We ran HSE06-D3(BJ)//r2SCAN+rVV10 on the etch step (*Si)(*SiH)SiF2 + HF(g) → (*SiH)SiF3 + *SiH (HF breaking the Si-Si back bond; once the site has reacted with 1 HF) on H-terminated Si(110) (one H per surface Si atom) (simulation box with 1.25 nm² in-plane area) (remark: not checked against measurements) and found that its adsorption energy ΔE_ads of the unreacted species (more negative = more strongly bound) is -0.25 eV and its E_rxn (product minus isolated reactants) is -1.75 eV.
When the reaction O-SiMe3* + SiH2Cl2 → O-SiH2Cl* + SiMe3Cl (inhibitor's displacement; following O-H* + SiMe3(NMe2) → O-SiMe3* + HNMe2; the grafted Si is bonded to one O of the surface) on OH-terminated α-cristobalite SiO2(101), 4.9 single SiOH/nm² (slab model with a 1.63 nm² lateral cell) is calculated with ωB97M-V//r2SCAN+rVV10 (remark: not checked against measurements), the E_ads of the unreacted molecule (negative = bound) is -0.47 eV and the reaction energy at the most stable site found, from separated reactants to separated products is 0.00 eV.
When the reaction SnH4(g) + H* → SnH3* + H2(g) (exchange with a surface group; the two bonds swap partners) at a surface Ge atom next to Ge on H-covered Si(001)-2×1 (2.36 nm² cell) is calculated with RPBE//r2SCAN+rVV10 (remark: not checked against measurements), the E_ads of the unreacted molecule (negative = bound) is 0.21 eV, the reaction energy from separated reactants to separated products is -0.41 eV, the energy change from separated reactants to products still adsorbed on the surface is -0.25 eV and the desorption energy of the gas-phase product is -0.16 eV.